Computed values

Ca6Se3Te2S [C2/m]
functional: LDA
bulk modulus: 53 GPa

RbLiWO4 [No. 82]
functional: PBEsol
bulk modulus: 21 GPa

CsAcSSe [No. 160]
functional: PBEsol
bulk modulus: 32 GPa

Sr5Sb2OTe [No. 123]
functional: SevenNet-0 (machine-learned potential)
bulk modulus: 37 GPa

CaAu4Sb [No. 216]
functional: PBEsol
bulk modulus: 112 GPa

TiTaNbRh [No. 216]
functional: PET-OMAD-S (machine-learned potential)
bulk modulus: 182 GPa

CuAu-ordered AgInSe2 [No. 115]
functional: PBEsol
bulk modulus: 54 GPa
experimental value: AgInSe2 (chalcopyrite, I-42d): bulk modulus = 42 GPa

Ba2Ru2RhAuB4 [No. 21]
functional: PET-OMat-S (machine-learned potential)
bulk modulus: 84 GPa